{"compound": "HgCd2Zn2S5", "space_group": "No. 160", "system": "(0001) in-plane biaxial strain of +3%", "method": "PBEsol", "volume [Å3/atom]": 23.7}
{"compound": "In6NP5", "space_group": "No. 21", "method": "GFN1-xTB (tight binding)", "volume [Å3/atom]": 24.9}
{"compound": "In2GaAl2P5", "space_group": "No. 8", "system": "(010) in-plane biaxial strain of -2%", "method": "PET-OMat-S (machine-learned potential)", "volume [Å3/atom]": 22.3}
{"compound": "GaAlN2", "space_group": "No. 8", "method": "PBE", "volume [Å3/atom]": 11.2}